First-principles data

We ran RPA@PBEsol on GaMoRh2 (I4/mmm) (remark: doubtful: it includes the strain energy of another functional's geometry) and found that its E_form is -0.35 eV atom⁻¹.
When O3SbSc (R3m) is calculated with r2SCAN, the E_form is -2.62 eV atom⁻¹.
When Ti6NiS2 (P-62m) is calculated with r2SCAN, the E_form is -0.87 eV atom⁻¹.
When Fe6Ni7V (P4/mmm) is calculated with BEEF-vdW (remark: doubtful: it includes the strain energy of another functional's geometry), the E_form is -0.05 eV atom⁻¹.
When CrF6Zn (R-3) is calculated with r2SCAN-L (remark: doubtful: it includes the strain energy of another functional's geometry), the E_form is -2.52 eV atom⁻¹.
We ran r2SCAN on AgNbO6W (P-421m) and found that its E_form is -2.19 eV atom⁻¹.
We ran r2SCAN on In3S4Sb2Sc3 (P-1) and found that its E_form is -1.12 eV atom⁻¹.
We ran MS1 on silver gallium diselenide (AgGaSe2) (Ama2) (remark: doubtful: it includes the strain energy of another functional's geometry) and found that its E_form is -0.36 eV atom⁻¹. Experimentally, AgGaSe2 (I-42d) has a formation enthalpy of -239.4 kJ/mol (298 K, EMF).
We ran vdW-DF-cx on chalcopyrite cadmium silicon diarsenide (I-42d) and found that its E_form is -0.08 eV atom⁻¹. Experimentally, it has a formation enthalpy of -74.5 kJ/mol.
We ran r2SCAN+rVV10 on Ta5Cr4Mo (P4/mmm) and found that its E_form is 0.04 eV atom⁻¹.
We ran LAK on RhCu3Al6 (P3m1) (remark: doubtful: the cell isn't fully relaxed) and found that its E_form is -0.39 eV atom⁻¹.
When LaNa2Se4Y (P2/m) is calculated with WC (remark: doubtful: it includes the strain energy of another functional's geometry), the E_form is -1.79 eV atom⁻¹.
We ran PBEsol on Ag2GeS2Se2Zn (Fmm2) and found that its E_form is -0.31 eV atom⁻¹.
When O4Pb2Ta (I4/mmm) is calculated with WC (remark: doubtful: it includes the strain energy of another functional's geometry), the E_form is -1.78 eV atom⁻¹.
We ran r2SCAN on AlN2Ta2W (P21/m) and found that its E_form is -0.75 eV atom⁻¹.
We ran r2SCAN on Pb2SeS3 (Pmc21) and found that its E_form is -0.41 eV atom⁻¹.
We ran PBEsol on Cd2CoC10N4O8H14Cl4 (P-1) (remark: doubtful) and found that its E_form is -0.65 eV atom⁻¹.
When Ba2SnTe3 (C2/c) is calculated with optB86b-vdW (remark: doubtful: it includes the strain energy of another functional's geometry), the E_form is -1.29 eV atom⁻¹.
When O6SrTeZr (P312) is calculated with N12, the E_form is -2.34 eV atom⁻¹.
We ran MACE-MPA-0 (machine-learned potential) on MgMo5S8 (F-43m) and found that its E_form is -0.57 eV atom⁻¹.
When Ag3BiSe4 (Pc) is calculated with HSE06 (remark: doubtful: it includes the strain energy of another functional's geometry), the E_form is -0.05 eV atom⁻¹.
We ran LDA on MnMoTaV (P42/mmc) (remark: doubtful: it includes the strain energy of another functional's geometry) and found that its E_form is -0.13 eV atom⁻¹.
When BeCuHgSe3 (Imm2) is calculated with r2SCAN, the E_form is -0.39 eV atom⁻¹.
When Pd3PtY2 (R-3m) is calculated with MACE-MPA-0 (machine-learned potential), the E_form is -0.89 eV atom⁻¹.